Crystal; Space group; Case; Method; Remark; Average Fermi velocity [×10⁵ m/s]
LuAuAl; P-62m; at the r2SCAN equilibrium geometry; GGA-PBEsol; -; 4.89
CaPtGa; Pnma; r2SCAN-optimized geometry with lattice parameters b < a < c; HSE; -; 6.58
Ba2Pd5Ge4; Cmce; r2SCAN cell and atomic positions, with b > a > c; GGA-PBEsol; -; 3.94
Y5Pt3; P63/mcm; at the r2SCAN equilibrium geometry; r²SCAN + spin-orbit coupling; -; 2.05
ZrIrSn; P-62m; at the r2SCAN equilibrium geometry; LAK; -; 6.69
SrCu2Ga; R-3m; at the r2SCAN equilibrium geometry; HSE; -; 9.57
MgHg2; I4/mmm; r2SCAN structure; GGA-PBEsol; -; 12.3
HfSb; P213; r2SCAN structure; LAK; -; 6.51
Sr7Au3; P63mc; r2SCAN structure; GGA-PBEsol; -; 2.60
LuRhGe; Pnma; r2SCAN-optimized geometry with lattice parameters b < a < c; GGA-PBEsol; -; 4.16
ZrMo2 Laves phase; -; at the r2SCAN equilibrium geometry; GGA-PBEsol; -; 5.99
W2N (ditungsten nitride); I41/amd; at the r2SCAN equilibrium geometry; HSE; the lattice has imaginary phonons at 295 K in one or more functionals; 6.44